Computed values

Q: What does r2SCAN+rVV10 give for Cs4PbO4 (100) (#14) (terminated by CsO over Cs)?
A: The outer atoms move out from slab middle (O) is -0.08 Å and the outer atoms move out from slab middle (Cs) is 0.14 Å.

Task: estimate the r2SCAN+rVV10 result for a random alloy of Bi1.25Cr0.75S3 (P1) (remark: The cell didn't keep the structure that is given, since its atoms moved up to 1.3 Å from their sites, so its values are those of a distorted form).
Answer: mixing energy 53.3 meV/atom, interaction parameter 0.568 eV per shared site, net spin moment 0.45 μB/atom, density 5.71 g/cm³ and volume above Vegard's law 1.0 %